DFT results

With r2SCAN, we obtain for the TiSnO$_4$(100) surface in I$\bar{4}$m2 (3.8 Å film) (remark: doubtful: it includes the strain energy of another functional's geometry) a surface energy per unit area of 0.81 J/m2. With LDA, we obtain for a sheet of ZrMoS$_4$ in Pmma (2 layers) a calculated band gap E$_g$ of 0.00 eV. Calculations on a sheet of ordered In$_{0.5}$Ga$_{0.5}$Se in P$\bar{3}$m1 (1 layer) with r2SCAN+D3(BJ)+SOC (remark: doubtful: it includes the strain energy of another functional's geometry) yield a ΔE$_f$ of -0.59 eV/atom. With PBEsol, we obtain for Ca3CoTiO6 in R-3c a net spin moment of 0.27 μ_B/atom. Calculations on Ti5CN4 in I4/m with PBE yield a lattice constant a of 6.744 Å and a cell length c of 4.267 Å. Calculations on ordered Cs$_{0.25}$Rb$_{0.75}$Cl in Pm$\bar{3}$m with PW91 (remark: doubtful: it includes the strain energy of another functional's geometry) yield a ΔE$_{mix}$ vs. Fm$\bar{3}$m CsCl and Fm$\bar{3}$m RbCl of 8.304 meV per atom. Calculations on Na$_3$Ag$_2$F$_5$ in Immm with PBE yield a lowest zone-center optical phonon frequency (negative if imaginary) of 58.86 cm^-1. Calculations on Cl$_\text{S}$ in 2H-molybdenum disulphide in P6$_3$/mmc (under +1.5% of biaxial strain in the (0001) plane, 1 in 16) with LDA (remark: doubtful: it includes the strain energy of another functional's geometry) yield an energy of substitution of 1.09 eV. With PW91, we obtain for IrNiGe2 in P21/m a calculated band gap E$_g$ of 0.00 eV. Calculations on a sheet of 3R-molybdenum diselenide (1 layer) with WC yield a VBM depth below vacuum of 5.32 eV. Calculations on P$_2$SeS$_2$ in Cm with optB86b-vdW (remark: doubtful: it includes the strain energy of another functional's geometry) yield a ΔE$_f$ of -0.09 eV/atom. Calculations on the LiCuO(110) surface in I4/mmm (12.0 Å film) with RPBE (remark: doubtful: it includes the strain energy of another functional's geometry) yield a surface energy per unit area of 0.32 J/m2.